Calculated properties

Calculations on electrons in the conduction band of cubic GeSe with HSE06+SOC yield a Seebeck coefficient at 300 K (doping 1e+18 per cm³) of -303 μV/K, a Seebeck coefficient at 300 K (doping 1e+19 per cm³) of -181 μV/K, a Seebeck coefficient at 300 K (doping 1e+20 per cm³) of -86 μV/K and a Seebeck coefficient at 300 K (doping 1e+21 per cm³) of -45 μV/K.
Calculations on electrons in the conduction band of Mg2TeS [R3m] with HSE06+SOC yield a Seebeck coefficient at 300 K (doping 1e+18 per cm³) of -317 μV/K, a Seebeck coefficient at 300 K (doping 1e+19 per cm³) of -138 μV/K and a Seebeck coefficient at 300 K (doping 1e+20 per cm³) of -37 μV/K.
With HSE06+SOC, we obtain for electrons in La3SbS6 [Cmc21] a Seebeck coefficient at 300 K (doping 1e+18 per cm³) of -581 μV/K, a Seebeck coefficient at 300 K (doping 1e+19 per cm³) of -384 μV/K, a Seebeck coefficient at 300 K (doping 1e+20 per cm³) of -195 μV/K and a Seebeck coefficient at 300 K (doping 1e+21 per cm³) of -50 μV/K.
With HSE06+SOC, we obtain for hole carriers in CaTe2F10 [C2/c] a Seebeck coefficient at 300 K (doping 1e+18 per cm³) of 686 μV/K, a Seebeck coefficient at 300 K (doping 1e+19 per cm³) of 488 μV/K, a Seebeck coefficient at 300 K (doping 1e+20 per cm³) of 293 μV/K and a Seebeck coefficient at 300 K (doping 1e+21 per cm³) of 124 μV/K.
With HSE06+SOC, we obtain for holes in HfSnO4 [Cmmm] a Seebeck coefficient at 300 K (doping 1e+18 per cm³) of 562 μV/K, a Seebeck coefficient at 300 K (doping 1e+19 per cm³) of 365 μV/K, a Seebeck coefficient at 300 K (doping 1e+20 per cm³) of 178 μV/K and a Seebeck coefficient at 300 K (doping 1e+21 per cm³) of 55 μV/K.
With r2SCAN+SOC, we obtain for electrons in the conduction band of luzonite-type Ga3InN4 a Seebeck coefficient at 300 K (doping 1e+18 per cm³) of -239 μV/K, a Seebeck coefficient at 300 K (doping 1e+19 per cm³) of -86 μV/K and a Seebeck coefficient at 300 K (doping 1e+20 per cm³) of -24 μV/K.
Calculations on hole carriers in CdAg2GeO4 [I-4] with r2SCAN+SOC (remark: The undoped crystal's own electrons and holes change the coefficient by 10 μV/K or more up to 10²⁰ per cm³ at 300 K, up to 10²⁰ at 600 K and up to 10²¹ at 900 K, and the second set's often at heavier doping and lower temperature too. Those values, of which some even have their sign reversed, hang on the overlap, and on giving electrons and holes the same relaxation time. r2SCAN can close a real gap. HSE06 gives these bands a gap of 0.83 eV) yield a Seebeck coefficient at 300 K (doping 1e+18 per cm³) of -18 μV/K, a Seebeck coefficient at 300 K (doping 1e+19 per cm³) of -10 μV/K, a Seebeck coefficient at 300 K (doping 1e+20 per cm³) of 47 μV/K and a Seebeck coefficient at 300 K (doping 1e+21 per cm³) of 46 μV/K.
With r2SCAN+SOC, we obtain for electrons in the conduction band of BaZrAs2O8 [C2/m] a Seebeck coefficient at 300 K (doping 1e+18 per cm³) of -572 μV/K, a Seebeck coefficient at 300 K (doping 1e+19 per cm³) of -374 μV/K, a Seebeck coefficient at 300 K (doping 1e+20 per cm³) of -177 μV/K and a Seebeck coefficient at 300 K (doping 1e+21 per cm³) of -29 μV/K.